DFT results

r2SCAN+rVV10 predicts that an atomically thin sheet of HfSnSe3 in P21/m (1-layer slab) has a ΔE_f of -0.99 eV atom⁻¹.
LDA predicts that theta-Al2Cu in I4/mcm (remark: doubtful: it includes the strain energy of another functional's geometry) has a ΔE_f of -0.19 eV atom⁻¹. In experiments on it, the formation enthalpy is -40.2 kJ/mol (θ).